At the r²SCAN level, LaIr3Si2 (No. 74) shows an electric field gradient (EFG) V_zz at lanthanum nuclei of 15.2 ×10²¹ V/m², a La quadrupolar asymmetry parameter η_Q of 0.13, a magnitude of C_Q(La) of 75.5 MHz, a highest nuclear quadrupole resonance frequency of lanthanum of 16.2 MHz, an electric field gradient (EFG) V_zz at silicon nuclei of -2.77 ×10²¹ V/m² and a Si quadrupolar asymmetry parameter η_Q of 0.87.
At the r²SCAN+rVV10 level, Ba2Cu2UTe5 (No. 12) shows an electric field gradient (EFG) V_zz at barium nuclei of 4.83 ×10²¹ V/m², a Ba quadrupolar asymmetry parameter η_Q of 0.23, a magnitude of C_Q(Ba) of 27.5 MHz, a highest nuclear quadrupole resonance frequency of barium of 13.9 MHz, an electric field gradient (EFG) V_zz at copper nuclei of 1.53 ×10²¹ V/m² and a Cu quadrupolar asymmetry parameter η_Q of 0.15.
At the r²SCAN+rVV10 level, NaTlAu2Te2 (No. 164) shows an electric field gradient (EFG) V_zz at tellurium nuclei of -35.6 ×10²¹ V/m² and a Te quadrupolar asymmetry parameter η_Q of 0.00.
According to r²SCAN, Co2Rh3Pt2 (No. 65) has an electric field gradient (EFG) V_zz at cobalt nuclei of 3.69 ×10²¹ V/m², a Co quadrupolar asymmetry parameter η_Q of 0.04, a magnitude of C_Q(Co) of 37.5 MHz and a highest nuclear quadrupole resonance frequency of cobalt of 8.04 MHz.
According to r²SCAN, Zr4Nb2C3As3 (No. 15) has an electric field gradient (EFG) V_zz at niobium nuclei of 2.58 ×10²¹ V/m², a Nb quadrupolar asymmetry parameter η_Q of 0.49, a magnitude of C_Q(Nb) of 19.9 MHz and a highest nuclear quadrupole resonance frequency of niobium of 3.26 MHz.
At the r²SCAN level, Zr2NiAl2 (C2/c) shows an electric field gradient (EFG) V_zz at zirconium nuclei of 3.19 ×10²¹ V/m², a Zr quadrupolar asymmetry parameter η_Q of 0.72, a magnitude of C_Q(Zr) of 13.6 MHz, a highest nuclear quadrupole resonance frequency of zirconium of 3.76 MHz, an electric field gradient (EFG) V_zz at nickel nuclei of -3.21 ×10²¹ V/m² and a Ni quadrupolar asymmetry parameter η_Q of 0.05.
At the r²SCAN+U level, Sr2La2CuMnO8 (No. 47) shows an electric field gradient (EFG) V_zz at manganese nuclei of 4.48 ×10²¹ V/m², a Mn quadrupolar asymmetry parameter η_Q of 0.19, a magnitude of C_Q(Mn) of 35.7 MHz and a highest nuclear quadrupole resonance frequency of manganese of 10.6 MHz.
According to r²SCAN, CaLa2SiN (P4/mmm) has an electric field gradient (EFG) V_zz at calcium nuclei of -8.25 ×10²¹ V/m², a Ca quadrupolar asymmetry parameter η_Q of 0.00, a magnitude of C_Q(Ca) of 8.14 MHz, a highest nuclear quadrupole resonance frequency of calcium of 1.74 MHz, an electric field gradient (EFG) V_zz at lanthanum nuclei of -28.8 ×10²¹ V/m² and a La quadrupolar asymmetry parameter η_Q of 0.02.
According to r²SCAN, BiNiTe (No. 31) has an electric field gradient (EFG) V_zz at bismuth nuclei of 56.8 ×10²¹ V/m², a Bi quadrupolar asymmetry parameter η_Q of 0.01, a magnitude of C_Q(Bi) of 580 MHz, a highest nuclear quadrupole resonance frequency of bismuth of 96.6 MHz, an electric field gradient (EFG) V_zz at nickel nuclei of 1.89 ×10²¹ V/m² and a Ni quadrupolar asymmetry parameter η_Q of 0.02.
At the r²SCAN level, KCm2NbO6 (No. 12) shows an electric field gradient (EFG) V_zz at potassium nuclei of 2.30 ×10²¹ V/m², a K quadrupolar asymmetry parameter η_Q of 0.55, a magnitude of C_Q(K) of 3.36 MHz, a highest nuclear quadrupole resonance frequency of potassium of 1.76 MHz, an electric field gradient (EFG) V_zz at niobium nuclei of 8.85 ×10²¹ V/m² and a Nb quadrupolar asymmetry parameter η_Q of 0.04.
At the r²SCAN level, La2Zr3Si4 (No. 14) shows an electric field gradient (EFG) V_zz at lanthanum nuclei of 12.4 ×10²¹ V/m², a La quadrupolar asymmetry parameter η_Q of 0.40, a magnitude of C_Q(La) of 61.8 MHz and a highest nuclear quadrupole resonance frequency of lanthanum of 13.0 MHz.
According to r²SCAN, AgBiOTe (No. 129) has an electric field gradient (EFG) V_zz at oxygen nuclei of -2.10 ×10²¹ V/m², an O quadrupolar asymmetry parameter η_Q of 0.00, a magnitude of C_Q(O) of 1.30 MHz, a highest nuclear quadrupole resonance frequency of oxygen of 0.390 MHz, an electric field gradient (EFG) V_zz at tellurium nuclei of 20.5 ×10²¹ V/m² and a Te quadrupolar asymmetry parameter η_Q of 0.00.